Calculated properties

an adlayer of cod on Ru(0001), 1.02 nm² cell, cod: 1,5-cyclooctadiene by rev-vdW-DF2 → WF at 1.0 per nm² 3.90 eV, mean Bader charge per adsorbate at 1.0 per nm² -0.56 e, WF at 2.0 per nm² 3.60 eV, mean Bader charge per adsorbate at 2.0 per nm² -0.48 e, WF at 2.9 per nm² 3.43 eV, mean Bader charge per adsorbate at 2.9 per nm² -0.46 e
one W atom on a free-standing pristine WSe2 monolayer with the trigonal prismatic 1H structure by RPBE on r²SCAN+rVV10 geometries (remark: the same calculation in r2SCAN+rVV10 missed its lab check) → energy at the top of the pass-through barrier, relative to the atom far from the sheet -0.23 eV
MoO2Cl2 on the clean bixbyite Y2O3(111) surface, coverage 0.52 per nm², reacted: split into MoO2Cl (on O and Y) and Cl (on Y), 1 Mo-Cl bond opened by HSE06-D3//r²SCAN+rVV10 (remark: not checked against measurements; other products may be lower) → reactive adsorption energy from the gas (negative if exothermic) -4.48 eV
tetragonal P4mm PbTiO3(001) ferroelectric capacitor with Pt(001) electrodes under short-circuit boundary conditions, 17 cation planes thick, ending in TiO2, fcc Pt strained to fit the film, abrupt single-domain model, with Sn in place of all the outermost cations at its top interface, polarized toward the top interface by PBEsol on r²SCAN+rVV10 geometries (remark: not checked against measurements; carriers spilled into the film in r2SCAN+rVV10, so barriers and fields reflect a pinned band edge, not the interface) → change in conduction band offset at the top electrode relative to the stoichiometric interface 1.97 eV
Cu2O(100) with a bridging OH density of 5.6 nm⁻², as a model of the native oxide on Cu, reaction O-H* + RuO4 → O* and (RuO4·H)*, surface cell area 1.43 nm², p = 10 Pa by transition-state theory on optB88-vdW//r²SCAN+rVV10 (remark: r2SCAN+rVV10 missed its lab check on sticking probabilities; an electron probably moves on adsorption; its electronic state is in doubt; the product can fall back, so it assumes a further step that takes 1 s) → log10 of net reaction events per site per second at 150 °C, disregarding competing reactions -8.6, log10 of net reaction events per site per second at 250 °C, disregarding competing reactions -7.1, log10 of net reaction events per site per second at 350 °C, disregarding competing reactions -6.2, log10 of net reaction events per site per second at 450 °C, disregarding competing reactions -6.2
c-elemental silicon, C_Si-Co_i associate, charge 0, spin 1/2, about C2v symmetry, nucleus: Si with 1 C at 1.99 Å, 1 Co at 2.37 Å and 3 Si at 2.44 to 2.46 Å, 2.37 Å from the atom with the most spin, mean of 2 alike by PBEsol on HSE06 geometries → Voronoi spin population of the atom 0.027 electrons
aqueous conversion of [Cd(C6H5O7)(H2O)5]⁻ (capped trigonal prismatic, singlet, ligand bound by 1 alcohol OH and 1 carboxyl O, protonated at coordinated alcohol O) to [Cd(C6H5O7)(H2O)3]⁻ (octahedral, singlet, ligand bound by 1 alcohol OH and 2 carboxyl O, protonated at coordinated alcohol O), balanced by liquid water; ligand, in any protonation state: citrate by LC-ωPBE-D3(BJ)/SMD//B3LYP-D4 with no outer waters (remark: not checked against measurements) → standard ΔG at 25 °C -25.4 kJ mol⁻¹
an O vacancy with 2 N in place of 2 O beside it near the interface of amorphous SiO2 on amorphous InGaZnO4 (model 2), 0.5 Å into the amorphous InGaZnO4 from interface 2 by HSE06 (remark: one site in one model; the defect moves or rebonds away from this site) → total spin magnetisation in charge state -1 1 μB, Hirshfeld spin moment of the N atom carrying the most spin, charge state -1 0.77 μB
bare Cu(111), reaction Zr(NMe2)4 → Zr(NMe2)3* + NMe2* (Zr(NMe2)4 = tetrakis(dimethylamido)zirconium) at a full inhibitor layer of butanethiol (bound by BuSH → C4H9S* + ½ H2; 6.1 per nm²), less one molecule per cell,, 1.48 nm² cell, gas at 10 Pa by transition-state theory on optB88-vdW//r²SCAN+rVV10 (remark: not checked against measurements; a higher saddle may lie on the way; a product has no bond to the surface, and might desorb; a surface atom is drawn up, over an unknown barrier; an unconfirmed saddle; the product can fall back, so it assumes a further step that takes 1 s; with estimated vibrations) → log10 of net reaction events per site per second at 150 °C, disregarding competing reactions -37.6, log10 of net reaction events per site per second at 250 °C, disregarding competing reactions -33.6, log10 of net reaction events per site per second at 350 °C, disregarding competing reactions -31.0
reaction of [In(H2O)6]³⁺ with C2H4N4 in water to yield [In(C2H4N4)(H2O)5]³⁺ and H2O, ligand, in any protonation state: 3-amino-1,2,4-triazole by ωB97M-V/SMD//B3LYP-D4 with 12 explicit outer waters plus a DLPNO-CCSD(T) correction found without them (remark: the same calculation in ωB97M-V/SMD missed its lab check; the method's mean absolute error on like measurements is 2.3 log units) → log10 of the complex formation constant at 25 °C 3.5
the aqueous cleavage of the Si-N bond of Si(NH2)3-N(CH3)SiH3 (a cluster model of SiCN) by water, 3 further explicit waters, in pure water, associative path by PBE0-D3(BJ)/SMD//B3LYP-D4 (remark: this method missed its lab check) → relative Gibbs energy of intermediate 3 (adduct, 25 °C, separated reactants = 0) 54.3 kJ mol⁻¹, ΔG_TS4 relative to the sum of the isolated reactants (Si-N scission, T = 25 °C) 66.3 kJ mol⁻¹, ΔG(separated reactants → product complex) at 25 °C -50.4 kJ mol⁻¹
O2 molecule at an interstitial site in amorphous InGaZnO with an In:Ga:Zn ratio of 3:1:1, cavity-adjacent position occupied in the 0 charge state by spin-triplet O2, with a 2.61 Å In–O bond and the second O uncoordinated by metal by HSE06 (remark: a learned potential made the glass; not checked against measurements, and a related check on crystals missed; one site in one model) → (0/-2) thermodynamic transition level below the conduction band edge 0.12 eV, (0/-1) thermodynamic transition level below the conduction band edge 0.38 eV, (-1/-2) thermodynamic transition level below the conduction band edge -0.14 eV
tungsten silicide (WSi2) (space group I4/mmm), Co diffusion by exchange with a vacancy, substituting for Si, as a complex with a vacant Si site by PBEsol on r²SCAN geometries (remark: the same calculation in r2SCAN missed its lab check; may not be converged with the cell's size; the lone guest isn't fully relaxed) → activation energy of diffusion at a fixed vacancy concentration 0.46 eV
amorphous In-Zn-O with In:Zn = 1:2, In atom (bonded to 5 O; to 6 O without the defect; 2.84 Å from the defect) at an O vacancy (charge +2; the missing O was bonded to 4 In; nearest metals In at 2.1 Å, In at 2.2 Å, In at 2.4 Å, In at 2.8 Å and Zn at 3.0 Å) by HSE06 on r²SCAN geometries (remark: such values missed their lab check, which had only other elements; a learned potential made the glass; includes a lasting rearrangement of the glass) → ¹¹⁵In NMR quadrupolar coupling parameter C_Q 181 MHz
Σ53 (6-41)[11-2] symmetric tilt grain boundary in bcc W by PBEsol + Landauer transport (remark: the same calculation in r2SCAN missed its lab check) → specific resistance 1.20 fΩ m², mean electron reflectance 52.2 %, specific Landauer conductance (per unit area) 0.4367 ×10¹⁵ S/m²
N2H4 adsorbed on bare Si0.5Ge0.5(100), with buckled dimers (p(2×2)), coverage 0.82 per nm², intact by HSE06-D3//r²SCAN+rVV10 (remark: the same calculation in r2SCAN+rVV10 missed its lab check; one random arrangement of the alloy) → energy of adsorption, negative when adsorption is favorable -1.80 eV
CH2CHCH2 adsorbed on Co/Si-terminated CoSi(100) precovered with 15.4 Si per nm², 1.17 nm² cell by optB88-vdW//rev-vdW-DF2 (remark: the same calculation in rev-vdW-DF2 missed its lab check on clean surfaces; the surface itself rearranges; the layer rearranges into a higher form than its reference, and a lower one may exist) → formation energy w.r.t. CH4(g) + H2(g) 1.38 eV, ΔE_ads relative to the clean surface (positive = weaker adsorption) -0.45 eV
hydroxylated α-quartz SiO2(0001) (9.7 geminal silanols/nm²), etch step (*O)SiF3 + Cl2(g) → *OCl + SiClF3(g) (Cl2 breaking the last Si-O back bond; once the site has reacted with 1 HF), supercell cross-section 1.44 nm² by r²SCAN+rVV10 (remark: not checked against measurements) → reactant adsorption energy (negative if bound) -0.22 eV, energy of reaction for infinitely separated reactants and products 1.60 eV, reaction energy from separated reactants to adsorbed products 1.11 eV, desorption energy of the gas-phase product 0.50 eV
the reaction Mo(Cp)* + H* → Mo* + CpH* on Mo(321) by harmonic transition-state theory on RPBE//rev-vdW-DF2 (remark: the saddle is only one stage's, and another may be higher; DFT didn't follow the whole path) → log10(k_f/s⁻¹) at 200 °C, per site at unit coverages -1.7, log10(k_f/s⁻¹) at 300 °C, per site at unit coverages 1.0, log10(k_f/s⁻¹) at 400 °C, per site at unit coverages 2.9, log10 k_b (s⁻¹ per site, unit coverages) at 300 °C 6.1
tetragonal (P42/nmc) HfO2 with uncompensated vacancies on 6.25% of the O sites, stress-free, Hf32O60 cell by r²SCAN+rVV10 (remark: the tetragonal cell is distorted, and is tetragonal only on average) → Z*(Hf), mean 5.07 e, Z*(O), mean -2.70 e
elementary step CH3CHCH* → CH3CCH* + H* on the Ni-terminated (100) surface of δ-Ni2Si (axes b < a < c) by optB88-vdW//rev-vdW-DF2 (remark: not checked against measurements) → ΔE_r (each adsorbed species calculated separately) 0.49 eV
Ir(111)-supported Ag6 cluster, lowest-energy structure lying parallel to the surface by r²SCAN+rVV10 → d_min(Ag-Ag) in the cluster 2.81 Å, distance to the nearest surface Ir atom 2.72 Å, sum of the Bader charges of the cluster atoms 0.64 e, net spin magnetization of the cluster by Hirshfeld partitioning 0.0 μB, adhesion energy of the cluster to the support, without cluster relaxation energy (positive = attractive) 9.73 eV
amorphous In-Ga-Zn oxide (In:Ga:Zn = 3:1:2), Ga atom (with a share of the trapped electrons; neighbours O at 1.85, 1.88 and 1.91 Å; nearest metal Zn at 2.72 Å; 1.71 Å from the defect) at an O vacancy (charge 0; the missing O was bonded to 1 In, 1 Ga and 2 Zn; nearest metals Ga at 1.7 Å, Zn at 1.8 Å, Zn at 1.9 Å, In at 2.6 Å and Ga at 3.3 Å) by r2SCAN (remark: a learned potential made the glass) → change in s-orbital occupation in the atomic sphere relative to the same atom in the defect-free structure 0.07
[SnF(OH)3(H2O)2] in aqueous solution, singlet with an octahedral ligand arrangement by B3LYP-D4/C-PCM with no outer waters → length of the Sn–F bond 2.007 Å, minimum Sn–OH bond distance 2.012 Å, longest Sn–OH bond 2.021 Å, shortest Sn–OH2 bond length 2.265 Å, longest Sn–OH2 bond length 2.287 Å
4H-SiC/SiO2 heterostructure formed on the polar faces, C atom (bonded to 4 Si at 1.78 to 1.87 Å; 2.7 Å from the defect's centre; 1.6 Å into the 4H-SiC from the interface at the Si face (0001) of 4H-SiC) at interstitial H (charge -1; 0.6 Å into the amorphous SiO2 from the interface at the Si face (0001) of 4H-SiC) in a stack by HSE06 (remark: one small model of the interface) → IAO-derived net atomic charge q(C) in the ground state -1.09 e
gaseous Al(N(CH3)2)2(iPr-amd), 10 Pa in 100 Pa of N2, iPr-amd: N,N'-diisopropylacetamidinate by unimolecular rate theory on r²SCAN-D4//PBE0-D3(BJ) (remark: the same calculation in ωB97M-V missed its lab check on main-group rates) → log10 of the summed rate of all one-step unimolecular decomposition pathways in s⁻¹ at 100 °C -14.3, log10 of the summed rate of all one-step unimolecular decomposition pathways in s⁻¹ at 200 °C -7.3, log10 of the summed rate of all one-step unimolecular decomposition pathways in s⁻¹ at 300 °C -3.1, log10 of the summed rate of all one-step unimolecular decomposition pathways in s⁻¹ at 400 °C -0.8, temperature at which the total single-step unimolecular decomposition rate constant reaches 0.01 s⁻¹ 340 °C
Cd2Ba3As4 (space group C2/m), r2SCAN-relaxed structure, b < c < a by r²SCAN + Boltzmann transport with a constant mean free path (remark: this method missed its lab check; without dispersion, so weakly bound layers or chains may lie too far apart; its Fermi surface is small, so slight doping could change this greatly; it has a gap, or nearly one, in some functional, so may be no metal; the bands' parts of the mean Hall coefficient nearly cancel, so unequal scattering could change even its sign; so anisotropic that a polycrystal's value can lie far from the mean) → single-band carrier concentration at 295 K from the absolute value of the mean R_H 0.159 ×10²² cm⁻³, Hall mobility per nm of mean free path at 295 K 1.49 cm2/V·s
amorphous-phase InGaZnO4, Ga atom (bonded to 4 O; 3.77 Å from the defect) at an O vacancy (charge +2; the missing O was bonded to 1 In and 2 Zn; nearest metals In at 2.2 Å, Zn at 2.4 Å, Zn at 2.5 Å, Ga at 2.7 Å and Ga at 2.8 Å) by r2SCAN (remark: such values missed their lab check; a learned potential made the glass) → C_Q(⁷¹Ga) -10.4 MHz, quadrupolar asymmetry 0.76
reaction Al(CH3CH(CH2)CH3)2(Cp)* → Al(CH3CH(CH2)CH3)2* + (Cp)* on Al-terminated Al3Ta(110) by harmonic transition-state theory on RPBE//rev-vdW-DF2 (remark: the barrier may be too low, as DFT didn't follow the whole path; the reactant is unbound in this method, so this means little) → 200 °C forward rate constant, log10(k/s⁻¹) 12.4, 300 °C forward rate constant, log10(k/s⁻¹) 12.4, 400 °C forward rate constant, log10(k/s⁻¹) 12.5
OsYB4 (space group Pbam), r2SCAN-optimized geometry with lattice parameters c < a < b by LAK + Boltzmann transport with a constant relaxation time (remark: the same calculation in r2SCAN missed its lab check on Hall coefficients for a constant mean free path) → normal Hall coefficient at 295 K (low field along a, negative for n-type conduction) -4.70 ×10⁻¹⁰ m³/C, weak-field ordinary Hall coefficient at 295 K with the magnetic field along the b axis -6.07 ×10⁻¹⁰ m³/C, initial slope dρ_H/dB of the ordinary Hall resistivity at 295 K for B ∥ c (negative if electron-like) -11.7 ×10⁻¹⁰ m³/C, direction-averaged ordinary low-field Hall coefficient R_H at 295 K (negative for electrons) -7.50 ×10⁻¹⁰ m³/C
thermal ALD cycle Ru(CO)5 → purge → AlH(CH3)2 → purge for RuAl on the Al-terminated (100) surface of RuAl, doses: 10 Pa for 2 s then 100 Pa for 10 s, with 5 s purges by a mean-field microkinetic model on RPBE//rev-vdW-DF2 (worse than guessing on published processes) (remark: this model missed its lab check; growth from the precursor alone may be false; the model has no sink for the precursor's carbon, so any that stays limits growth; some by-products' volatility is assumed; no growth of RuAl, with solid C favoured; that may be false, as this functional puts deposition too far uphill) → net Al atom uptake per ALD cycle at 100 °C 0.00 atoms/nm², net Ru atom uptake per ALD cycle at 100 °C 0.00 atoms/nm²
gas-phase dissociative ionization e⁻ + SiCpH3 → SiH3⁺ + Cp + 2 e⁻ by CCSD(T)//ωB97X-D3(BJ) (remark: not checked against measurements) → thermochemical threshold at 0 K 11.11 eV